With HSE06@PBE, we obtain for a (010) thin film of AlAsGa$_2$Sb$_2$ (about 9 Å thick ({100} on the underlying tetragonal axes)) a calculated band gap of 1.31 eV.